PBEsol predicts that a (100) surface slab of AlNiCoRu (approximately 7 Å thick) has a net magnetic moment of 0.6 μB per atom.

PBEsol gives FeCoPt2 (Cm) a net magnetic moment of 1.4 μB per atom.

PBEsol predicts that a (001) slab of tetragonal VO (vanadium monoxide) (P4/nmm) (13.4 Å thick film) has a net magnetic moment of 0.2 μB per atom.

HSE06 predicts that tetragonal Ni5Pd2Fe (I4/mmm) has a net magnetic moment of 1.0 μB per atom.

LDA predicts that an ultrathin sheet of monoclinic Sn3VSSe7 (Pm) (2 monolayers) has a net magnetic moment of 0.1 μB per atom.

HSE06 predicts that a (010)-oriented orthorhombic Al5Cu2CoRh2 surface (Amm2) (8.3 Å thick film) has a net magnetic moment of 0.1 μB per atom.

r2SCAN predicts that a (10-10) slab of hexagonal U3O8 (triuranium octoxide) (P-62m) (11.7 Å thick film) has a net magnetic moment of 0.2 μB per atom.

HSE06 gives a (100)-oriented tetragonal Ni3Pt surface (I4/mmm) (3.6 Å thick film) (remark: doubtful: the cells may be in different spin or electronic states, so their differences needn't come from the stated change) a net magnetic moment of 0.8 μB per atom.

HSE06 predicts that a (0001) surface slab of PdCo (approx. thickness: 8 Å, orientation: {111} (parent cubic basis), substitution: Ag for outermost Pd) has a net magnetic moment of 1.0 μB per atom.

PBEsol gives a (110)-oriented cubic AlFeCrW surface (F-43m) (4.1 Å thick film) a net magnetic moment of 0.7 μB per atom.

PBEsol gives monoclinic Cr2Ti2Li2NaKSe8 (C2/m) a net magnetic moment of 0.5 μB per atom.

PBEsol gives tetragonal Ga2Co3 (P4/mmm) a net magnetic moment of 0.4 μB per atom.

LDA gives L10 MnNi a net magnetic moment of 2.1 μB per atom.

r2SCAN predicts that rhombohedral NiRh4 (R-3m) has a net magnetic moment of 0.2 μB per atom.

LDA gives monoclinic Fe3Mn2 (C2/m) a net magnetic moment of 1.7 μB per atom.

PBEsol gives a (110)-oriented cubic Ir2MnHf surface (Fm-3m) (6.7 Å thick film) a net magnetic moment of 1.0 μB per atom.